DFT-HSE06 gives RbClO3 (R3m) a formation energy per atom of -0.7 eV/atom. In experiments on it, the formation enthalpy is -392.4 kJ/mol (298 K).
DFT-r2SCAN gives WBe3N4 (P-43m) (temperature: 300) a r2SCAN-BTE phonon thermal conductivity at room temperature, maximised over all directions of 54.88 W/m·K, an isotope-pure κph at room temperature, averaged over directions (BTE, r2SCAN) of 56.26 W/m·K, a four-phonon scattering fraction for heat-carrying modes at room temperature from the Boltzmann transport equation with r2SCAN of 3 % and a phonon mean free path at 50% cumulative lattice thermal conductivity at room temperature (BTE, r2SCAN) of 152.0 nm.
r²SCAN+rVV10 predicts that Cu2BaS2 (Pnma) has a magnetic moment per atom of 0.0 Bohr magnetons per atom.
r²SCAN, of the electrons alone, at long wavelengths predicts that Ca4P2O (I4/mmm) has a birefringence δ of 0.087 and a real part of the refractive index of 2.550.
DFT-HSE06 gives In2Tl3F7 (P1) a calculated minimum vertical gap between the valence and conduction bands of 3.80 eV.
r²SCAN, for the best-conducting or the mean polarisation gives VZrP (I4/mmm) an energy ħω_pl of the lowest plasma resonance (highest-conductivity or mean polarisation) of 19.87 eV.
PBEsol, fully quasi-harmonic gives C15 Al2Yb a fully quasi-harmonic average linear thermal expansivity at room temperature using the PBEsol functional of 15.6 10⁻⁶/K.
DFT-r2SCAN predicts that SnLa (Cmcm) has an electrical resistivity due to phonon scattering at room temperature in the direction of highest conductivity, calculated with r²SCAN of 31.82 μΩ-cm.